First-principles data

With r2SCAN+rVV10, we obtain for the GdBa<sub>2</sub>Cl<sub>7</sub> (010) surface [P2<sub>1</sub>/c, monoclinic] (Cl-terminated, with Gd beneath, from the bulk band edges) an ionization potential of 7.62 eV.
Calculations on the β-calcium metasilicate (10-1) surface [P-1, triclinic] (terminated by O (out of Ca<sub>2</sub>O), with 2 Ca (out of Ca<sub>2</sub>O) and O beneath, from the bulk band edges) with r2SCAN yield an ionization potential of 6.01 eV.
With r2SCAN, we obtain for the CsK<sub>2</sub>ScP<sub>2</sub>O<sub>8</sub> (01-11) surface [P-3m1, trigonal] (terminated by half a layer of CsO<sub>2</sub>, with K beneath, from the bulk band edges) an ionization potential of 5.65 eV.
Calculations on O<sub>i</sub> in orthorhombic-I hafnium dioxide with r2SCAN with HSE06 band edges yield a zero phonon line (electron capture at charge 0) of 3.21 eV and a relaxation energy (electron capture at charge 0) of 2.94 eV.
With r2SCAN, we obtain for V<sub>Ti</sub><sup>×</sup> in titanium arsenide [P6<sub>3</sub>/mmc, hexagonal] (Ti-rich limit) a defect formation energy of 2.33 eV.
With r2SCAN with HSE06 band edges, we obtain for Zr<sub>Y</sub> in BiYO<sub>3</sub> [R3c, rhombohedral] (in the growth limit that most favours this defect) (remark: further charges may be stable) a formation energy with Fermi level at valence band top (charge +1) of -1.97 eV.
Calculations on F<sub>Se</sub> in MgCu<sub>2</sub>SiTeSe<sub>3</sub> [Cm, monoclinic] (under growth conditions most conducive to the defect, on the 2a site at (0.89, 0, 0.74)) with r2SCAN with HSE06 band edges yield a formation energy with Fermi level at valence band top (charge +1) of 1.23 eV and a formation energy with Fermi level at valence band top (charge -1) of 3.39 eV.
Calculations on the RuMgLa<sub>2</sub>O<sub>6</sub> (10-11) surface [R-3, rhombohedral] (terminated by half a layer of Ru, with O beneath, from the bulk band edges) with r2SCAN yield an ionization potential of 3.95 eV.